Task: estimate the BEEF-vdW result for a neutral V_Cu center in AlCu2Ni6Ca3 (space group C2/m) (supercell size: 36 atoms, reference: pure elements) (remark: doubtful: it includes the strain energy of another functional's geometry).
Answer: defect formation energy 0.8 eV